TiCrIr6 (P-6m2) | DFT-HSE06 (remark: without LO-TO splitting) | highest Γ-point phonon frequency 276 1/cm